Simulation summary

Compound; Space group; System; Theory; Result
Ti4GaC3; P63/mmc; (10-11) surface; r2SCAN meta-GGA; surface energy γ 2.32 J/m2
Ga₄SiSb₂Te; I4̄2m; temperature: 300, mass of: Si, mass: 72.6; Boltzmann equation in r2SCAN+rVV10, with Si's mass set to 72.6; "average lattice thermal conductivity at 300 K (BTE, r2SCAN) with the atomic mass of one element changed 13.10 W m⁻¹ K⁻¹; r2SCAN Boltzmann-transport lattice thermal conductivity κl along the best-conducting direction at 300 K after mass substitution on one element 13.42 W m⁻¹ K⁻¹; r2SCAN BTE phonon thermal conductivity κph in the direction of poorest heat conduction at 300 K, with one element assigned a different mass 12.46 W m⁻¹ K⁻¹; κL,max/κL,min at 300 K (r²SCAN, BTE, mass of one element modified) 1.08; isotopically pure average lattice thermal conductivity at 300 K (r2SCAN, BTE, one element's mass changed) 13.33 W m⁻¹ K⁻¹; mean phonon Γ/ω at 300 K (r2SCAN BTE, atomic mass of one species altered) 0.75 %"
Rb₂Te₂; P6̄2m; -; HSE06 hybrid DFT; calculated energy band gap 1.20 eV
BaSrDy4O8; Pmc21; -; r2SCAN meta-GGA; "λ (r2SCAN, electron doping of 0.05 e/atom) 0.358; logarithmic average phonon frequency ω_log at a doping of 0.05 electrons per atom in r2SCAN 24.4 meV; Tc (anisotropic, r2SCAN, 0.05 e⁻/atom doping) 0.5 K; r2SCAN-calculated critical temperature for superconductivity at an electron doping level of 0.05 per atom 0.5 K"